Calculations on Hf2O [Pnnm] with r²SCAN (remark: doubtful: two programs disagree under PBEsol) yield a lattice constant a of 5.075 Å and a lattice constant b of 5.706 Å.
Calculations on tetragonal InBN2 [P-4m2] (at p = 1.5 GPa) with HSE06 yield a calculated smallest direct gap of 2.015 eV.
Calculations on trigonal ordered Zn0.5Cd0.5Se [P3m1] (superlattice period 1 + 1) with r²SCAN yield a volume of 26 Å³/atom.
With PBEsol, we obtain for Si2Se2SO [C2] a highest zone-centre vibration of the computed cell of 972.9 cm⁻¹ and an energy of mixing from Si2S3O and Si2Se3O in the C2 structure of 1.777 meV/atom.
With rVV10, we obtain for Ge2BiSbSe5 [R3m] a lowest optical phonon at the zone centre (negative if imaginary) of 23.90 cm⁻¹.
With r²SCAN, we obtain for rhombohedral ZnAlBiTe [R3m] a mean electron mass of 0.05 m_e.
Calculations on hexagonal NaZnSb (sodium zinc antimonide) [P6_3/mmc] with rVV10 (remark: doubtful: it includes the strain energy of another functional's geometry) yield an energy of formation of -0.3 eV/atom.
With r²SCAN, we obtain for Ti2ZnN MAX phase a lattice constant a of 3.004 Å, a lattice constant c of 13.31 Å, a density of 5.589 g/cm³, a mean distance to the nearest neighbour of 2.251 Å, a shortest distance from N to its first shell of neighbours of 2.067 Å and a longest distance from N to its first shell of neighbours of 2.067 Å.
Calculations on cubic Pt3Si [Pm-3m] with PBEsol yield a lowest optical phonon at the zone centre (negative if imaginary) of -69.35 cm⁻¹.
Calculations on Nb4Co4Ga2BiSb [I-4] with PET-OMat-S (machine-learned potential) yield a volume of 17 Å³/atom.
With HSE06, we obtain for B1 titanium carbide (uniaxial [001] strain of +1.5%, laterally clamped) a calculated band gap of 0.0 eV.
With SevenNet-0 (machine-learned potential), we obtain for cubic Sc6Al2O [Fm-3m] a volume of 19 Å³/atom.
Calculations on monoclinic Rb3NaAuICl2 [Pm] ([100], [010] shear strain component = +1.5%) with HSE06 yield a lowest optical phonon at the zone centre (negative if imaginary) of 27.86 cm⁻¹.
With r²SCAN, we obtain for monoclinic Na2Li2SnO4 [C2/m] a volume of 12 Å³/atom.
With PBEsol, we obtain for tetragonal TiCu5Sb [P4/mmm] an energy of formation of 0.1 eV/atom.
With PBEsol, we obtain for monoclinic Ca3Pb6BiSb2 [C2/m] (in the unit cell of Ca3In6BiSb2) a lowest optical phonon at the zone centre (negative if imaginary) of 30.48 cm⁻¹.